Computed values

HSE06 gives oxygen vacancy near the a-Al₂O₃/a-SiO₂ interface (d = 5.9 Å from interface 1 into a-SiO₂, local coordination 2 × Si) (remark: one site in one model; not converged with the cell's size; this method missed its lab check) a vertical CTL (+1 → 0) referenced to the VBM of a-Al₂O₃ of 5.24 eV, a relaxation energy after the vertical transition from charge +1 to 0 of 2.79 eV, a vertical CTL (0 → +1) referenced to the VBM of a-Al₂O₃ of 0.09 eV, a relaxation energy after the vertical transition from charge 0 to +1 of 2.36 eV and a total mass-weighted displacement, +1/0 of 10.9 amu^½ Å.